Within PBEsol, thortveitite-type magnesium diarsenate is found to have a shortest distance between two atoms of 1.683 Å.

Within MACE-MPA-0+D3(BJ) (machine-learned potential), the (010) surface of monoclinic hafnium(IV) oxide (space group P2₁/c) (t_film = 10.4 Å) is found to have a surface energy of 2.81 J/m².